Computed values

Crystal & Space group & Case & Method & Remark & Result \\
\hline
clean (110) surface of molybdenum & - & reaction [C5H4N]* + Mo(PhEt)2 → [C5H4N]Mo(PhEt)* + PhEt (Mo(PhEt)2 = bis(ethylbenzene)molybdenum) at a full inhibitor layer of pyridine (bound by pyridine → C5H4N* + ½ H2; 4.6 per nm²), surface cell area 1.54 nm², p = 10 Pa & transition-state theory on rev-vdW-DF2//r²SCAN+rVV10 & not checked against measurements; a structure isn't fully relaxed; from a constrained structure, not a true saddle; with estimated vibrations & log10 of the net rate per site in s⁻¹, ignoring competing reactions (150 °C) -29.3; log10 of the net rate per site in s⁻¹, ignoring competing reactions (250 °C) -24.2; log10 of the net rate per site in s⁻¹, ignoring competing reactions (350 °C) -20.6 \\
O-for-Se substitution in a freestanding monolayer of GaSe & - & - & DFT-HSE06 & such sites, shapes and spins missed their lab check & net spin moment (charge -2) 0.0 μB; distance from the O atom to its nearest neighbour, Ga (charge -2) 1.79 Å; Bader charge of the O atom (charge -2) -1.28 e \\
Si(100)-(2×1) surface made up of H–Si–Si–OH dimers with all OH groups on one side of the row & - & band of the rock of CH2 bonded to C and N (mixed with the rock of CH3 bonded to C; the lower in wavenumber of 2 such; 3 modes per cell) at the reacting site after the step O-H* + Hf(NEtMe)4 → O-Hf(NEtMe)3* + HNEtMe, 1.2 nm² supercell & DFT-PBEsol & the product may have lower forms & harmonic wavenumber (intensity-weighted mean) 765 cm-1 \\
CH3C(C)C(CC)CHCHCC* dissociation into CCCHCHCCC* and CH3CC* on Ru(0001) & - & - & rev-vdW-DF2 & - & C-C distance in the transition state (breaking bond) 2.23 Å; magnitude of the transition state's imaginary frequency (rigid slab) 445 cm-1; net Bader charge on the adsorbate in the transition state -1.92 e; zero-point correction to the forward barrier -0.07 eV \\
α-cristobalite SiO2(101) with 4.9 single silanols per nm² & - & bis(ethylcyclopentadienyl)ruthenium adsorbed on a full inhibitor layer of (dimethylamino)trimethylsilane (bound by SiMe3(NMe2) + H* → SiC3H9* + C2H7N; 2.5 per nm²), less one molecule per cell,, 1.63 nm² cell, gas at 10 Pa & transition-state theory on ωB97M-V//r²SCAN+rVV10 & not checked against measurements; with estimated vibrations & log10 of the equilibrium fractional coverage by the intact molecule, ignoring reactions (250 °C) -6.2 \\
InGaZnO4 (amorphous) & - & In atom (bonded to 5 O; to 6 O without the defect; 2.41 Å from the defect) at an O vacancy holding two H (charge +2; as one H on metal and a hydroxyl; the missing O was bonded to 3 In and 1 Zn; nearest metals In at 2.0 Å, In at 2.3 Å, In at 2.4 Å, Zn at 2.4 Å and Zn at 3.0 Å) & HSE06 on r²SCAN geometries & such values missed their lab check, which had only other elements; a learned potential made the glass & quadrupole coupling C_Q of ¹¹⁵In -136 MHz \\
near-interface Si dangling-bond defect (two Ge neighbors, one O neighbor) in HfO2/SiO2/strained Si0.75Ge0.25(001) (lattice-matched in plane to Si) & - & 0.4 Å into the Si0.75Ge0.25 from interface 4, the lower (001) face of Si0.75Ge0.25 against SiO2, total charge 0, reaction: Si-H → bare Si + H in a nearby bond & DFT-HSE06 & one path at one site in one model; the bonds that change differ from those named; this method missed its lab check & forward barrier 2.89 eV; reverse barrier 1.21 eV; reaction energy (final less initial state) 1.68 eV \\
HfO2 & P42/nmc & B on O's site, in the growth that favours it most, with chemical potentials relative to the elements of -1.56 eV for B and -5.59 eV for O & r²SCAN with HSE06 band edges & not checked against measurements & formation energy with Fermi level at valence band top (charge +4) -12.87 eV; formation energy with Fermi level at valence band top (charge -2) 13.90 eV; formation energy with Fermi level at valence band top (charge -3) 17.56 eV \\